DFT results

| crystal | symmetry | case | method | remark | vertical optical ionization energy, hole to the valence band, initial charge state +2 [eV] |
|---|---|---|---|---|---|
| beta-gallium(III) oxide | C2/m, #12 | defect pair of the gallium vacancy and substitutional calcium on the gallium site, Ga sites with 4 O ligands, mean bond length 1.84 Å, and 4 O ligands, mean bond length 1.84 Å, net spin moment 4 μB when the charge is +2 and 3 μB when it is +1, metastable geometry at charge +1 | HISS | it has rearranged away from the named sites; one charge is never the lowest (negative U); the same atoms are lower as another defect; the spin is unsure; the host also self-traps holes; such values missed their lab check | 2.92 |